Task: estimate the r²SCAN result for hexagonal dipalladium silicide (P6_3/mmc) (under 10 GPa pressure).
Answer: lattice parameter a 4.132 angstrom, lattice parameter c 5.465 angstrom, mass density 9.905 g/cc, mean nearest-neighbour distance 2.501 angstrom, d_min(Pd–first shell) 2.385 angstrom and maximum first-shell Pd–neighbour separation r_max 2.749 angstrom
Experiment gives Pd2Si (hexagonal, large cell, P-62m) at ambient pressure a density of 9.46 g/cm³.

Q: What does HSE06+D3 give for cubic C4H12Br4FeAs (F-43m) (under 1 GPa pressure)?
A: The lattice parameter a is 10.79 angstrom, the mass density is 2.700 g/cc, the mean nearest-neighbour distance is 1.408 angstrom, the d_min(H–first shell) is 1.087 angstrom, the maximum first-shell H–neighbour separation r_max is 1.087 angstrom and the volumetric change is -9.914 %.

Q: What does r²SCAN+D3(BJ) give for trigonal ordered Ti0.8Zr0.2Se2 (P-3m1)?
A: The lattice parameter a is 3.592 angstrom, the lattice parameter c is 30.19 angstrom, the mass density is 5.277 g/cc and the mean nearest-neighbour distance is 2.578 angstrom.

Task: estimate the r²SCAN result for orthorhombic YNiCu (Pmma) ((100) in-plane biaxial strain of -1%).
Answer: lattice parameter a 4.072 angstrom, cell length b 3.665 angstrom, lattice parameter c 7.048 angstrom, mass density 6.666 g/cc, mean nearest-neighbour distance 2.513 angstrom and d_min(Y–first shell) 2.869 angstrom